First-principles data

r2SCAN on HSE06 geometries run on hexagonal lanthanum oxide, defect pair of N incorporated on the O sublattice and Zr incorporated on the La sublattice (N_O–Zr_La), +1 charge state, spin-1/2, at the O site with 6 La neighbors at an average distance of 2.73 Å, near-C1 symmetry (remark: this charge is never the stable one) finished: combined contribution of all lanthanum atoms to the net spin magnetisation = 0.05 electrons, combined contribution of all nitrogen atoms to the net spin magnetisation = 0.84 electrons, combined contribution of all oxygen atoms to the net spin magnetisation = 0.13 electrons, combined contribution of all zirconium atoms to the net spin magnetisation = -0.01 electrons